BaAuGa11 (C2/m) by r2SCAN → atomic volume 19.8 Å^3/atom
HfRhZn (Cmcm) by r2SCAN → atomic volume 16.5 Å^3/atom
Ta11Nb4B20 (Immm) by r2SCAN → atomic volume 10.3 Å^3/atom
Ca3In2Sn (Cmmm) by r2SCAN → atomic volume 28.3 Å^3/atom
RbAgPuCl6 (P-31c) by r²SCAN+rVV10 → atomic volume 32.4 Å^3/atom
NaPb2RhO6 (R3) by r2SCAN → atomic volume 13.1 Å^3/atom
CeNdGeCl2 (P3m1) by r²SCAN+rVV10 → atomic volume 28.5 Å^3/atom
CaScP (I4/mmm) by r2SCAN → atomic volume 22.4 Å^3/atom